Calculated properties

r2SCAN+rVV10//rev-vdW-DF2 gives cleavage of chlorine from surface-bound Al(CH<sub>3</sub>)<sub>2</sub>Cl, with Al(CH<sub>3</sub>)<sub>2</sub> and Cl both staying adsorbed, on θ-CuAl<sub>2</sub>(001) terminated by aluminum (remark: the same calculation in rev-vdW-DF2 missed its lab check) an activation barrier from the adsorbed reactant of 0.51 eV and an energy of the transition state relative to the gas-phase reactant of -0.94 eV.

r2SCAN+rVV10//rev-vdW-DF2 predicts that the surface reaction Ru(CO)<sub>2</sub>_ads → Ru(CO)_ads + CO_ads over Ru(10-11) (remark: the same calculation in rev-vdW-DF2 missed its lab check) has an activation barrier from the adsorbed reactant of 0.43 eV.

RPBE//rev-vdW-DF2 gives Ti(NH<sub>2</sub>)Br<sub>3</sub>* dissociation to Ti(NH<sub>2</sub>)Br<sub>2</sub>* + Br* on the TiN(100) surface exposing both N and Ti an activation barrier from the adsorbed reactant of 0.82 eV.

optB88-vdW//rev-vdW-DF2 gives the reaction CH2CCCCH2* → CH2CC* + CH2C* on Sc/Si-terminated ScSi(010) (axes c < a < b) (remark: the same calculation in rev-vdW-DF2 missed its lab check) an activation barrier from the adsorbed reactant of 1.31 eV and an energy of the transition state relative to the gas-phase reactant of -2.13 eV.

rev-vdW-DF2 predicts that the dissociation of adsorbed BCl<sub>2</sub> into adsorbed BCl and Cl on Cu(111) (remark: this method missed its lab check) has an activation barrier from the adsorbed reactant of 0.23 eV.

r2SCAN+rVV10//rev-vdW-DF2 predicts that Ta(HCl)(NH)Cl<sub>4</sub>* → Ta(NH)Cl<sub>4</sub>* + HCl* on TaN(10-11) (ε phase, N-term.) (remark: the same calculation in rev-vdW-DF2 missed its lab check; a lower path, on which other bonds change too, may exist; a reactant or product has no intact minimum; further bonds break past the saddle) has an activation barrier from the adsorbed reactant of 0.62 eV.

RPBE//rev-vdW-DF2 gives the reaction MoOCl4* → MoOCl3* + Cl* on Mo(110) precovered with 8.0 Cl per nm² (1.12 nm² cell) (remark: the layer rearranges into a higher form than its reference, and a lower one may exist; an adsorbed state may be short-lived; only an estimate, as no saddle converged; the reactant is unbound in this method, so this means little; the top lies below the separated reactants or products) an activation barrier from the adsorbed reactant of -0.92 eV.

r2SCAN+rVV10//rev-vdW-DF2 predicts that the dissociation of adsorbed CHCHCHCHCH into adsorbed CHCHCHCHC and H on W(110) (remark: the same calculation in rev-vdW-DF2 missed its lab check) has an activation barrier from the adsorbed reactant of 0.43 eV.

rev-vdW-DF2 predicts that the dissociation of adsorbed CH<sub>3</sub>CH<sub>2</sub>CH<sub>2</sub>CH<sub>2</sub> into adsorbed CH<sub>3</sub>CH<sub>2</sub>CH<sub>2</sub>CH and H on Rh(111) (remark: this method missed its lab check) has an activation barrier from the adsorbed reactant of 0.35 eV.

r2SCAN+rVV10//rev-vdW-DF2 gives the reaction COOH* → CO2* + H* on Si-terminated CoSi2(111) (remark: the same calculation in rev-vdW-DF2 missed its lab check) an activation barrier from the adsorbed reactant of 1.13 eV.

optB88-vdW//rev-vdW-DF2 predicts that the Ir(111) surface step NH<sub>3</sub>(a) → NH<sub>2</sub>(a) + H(a) (1.9 MeCp/nm² preadsorbed) (1.61 nm² of surface per periodic cell) (remark: the same calculation in rev-vdW-DF2 missed its lab check on clean surfaces' barriers) has an activation barrier from the adsorbed reactant of 1.02 eV and a reverse activation barrier from the separately adsorbed products of 0.82 eV.

r2SCAN+rVV10//rev-vdW-DF2 gives Mo(PF<sub>3</sub>)<sub>2</sub>* dissociation to Mo(PF<sub>3</sub>)* and PF<sub>3</sub>* on the silicon-terminated hexagonal MoSi<sub>2</sub>(10-11) surface (remark: the same calculation in rev-vdW-DF2 missed its lab check; only an estimate, as no saddle converged) an activation barrier from the adsorbed reactant of 1.55 eV.

optB88-vdW//rev-vdW-DF2 predicts that the elementary step MoO<sub>2</sub>N* → MoO<sub>2</sub>* + N* over Mo/N-terminated β-Mo<sub>2</sub>N(001) (remark: the same calculation in rev-vdW-DF2 missed its lab check) has an activation barrier from the adsorbed reactant of 0.82 eV.

r2SCAN+rVV10//rev-vdW-DF2 predicts that AlH(CH<sub>2</sub>CHCH<sub>2</sub>)* dissociation into AlH* and CH<sub>2</sub>CHCH<sub>2</sub>* on the Al/Rh-terminated RhAl(110) surface (remark: the same calculation in rev-vdW-DF2 missed its lab check) has an activation barrier from the adsorbed reactant of 0.94 eV.

RPBE//rev-vdW-DF2 gives the reaction AlH(CH2CHCH2)* → Al(CH2CHCH2)* + H* on Al/Ir-terminated IrAl(110) an activation barrier from the adsorbed reactant of 0.16 eV.

rev-vdW-DF2 gives the elementary step SiCl<sub>2</sub>CH<sub>3</sub>* + * → CH<sub>3</sub>* + SiCl<sub>2</sub>* on Si-terminated Mo<sub>3</sub>Si(110) (remark: this method missed its lab check) an activation barrier from the adsorbed reactant of 1.09 eV.